Simulation summary

GaP, substitutional Cr impurity at the Ga site (Cr_{Ga}), charge 0, spin 3/2, about C3v symmetry, nucleus: Ga with 4 P at 2.36 to 2.38 Å, 3.83 Å from the atom with the most spin, mean of 6 alike / r2SCAN on HSE06 geometries (remark: the isotropic part lacks core polarization; in a test radical the isotropic part was over 25% off the all-electron value) / Fermi contact term for ⁶⁹Ga: 26.4 MHz / ⁶⁹Ga anisotropic hyperfine parameter b (A∥ = a + 2b): 0.84 MHz
GaN, N monovacancy paired with a substitutional Ge impurity at the Ga site (V_{N}–Ge_{Ga}), charge +1, spin 1/2, about C3v symmetry, nucleus: Ga with 3 N at 1.94 Å, 3.19 Å from the atom with the most spin, mean of 3 alike / PBEsol on HSE06 geometries (remark: the isotropic part lacks core polarization) / Fermi contact term for ⁶⁹Ga: 289 MHz / ⁶⁹Ga anisotropic hyperfine parameter b (A∥ = a + 2b): 15.2 MHz
AsGa, substitutional S impurity at the As site paired with a substitutional N impurity at the As site (S_{As}–N_{As}), charge 0, spin 1/2, about Cs symmetry, nucleus: Ga with 4 As at 2.45 to 2.47 Å, 7.57 Å from the atom with the most spin / hybrid DFT (HSE06) (remark: this charge is never the stable one; probably depends on the cell's size; rough, as it's sensitive to the k-mesh; the isotropic part lacks core polarization) / Fermi contact term for ⁶⁹Ga: 90.3 MHz / ⁶⁹Ga anisotropic hyperfine parameter b (A∥ = a + 2b): 1.89 MHz
β-Ga2O3 [C2/m], Li on Ga's site next to interstitial H, charge +1, spin 1, on the Ga site with 4 O at a mean 1.84 Å, about Cs symmetry, nucleus: Ga with 6 O at 1.93 to 2.07 Å, 2.0 Å from the atom with the most spin, mean of 2 alike / hybrid DFT (HSE06) (remark: the isotropic part lacks core polarization) / Fermi contact term for ⁶⁹Ga: -29.3 MHz / ⁶⁹Ga anisotropic hyperfine parameter b (A∥ = a + 2b): -0.25 MHz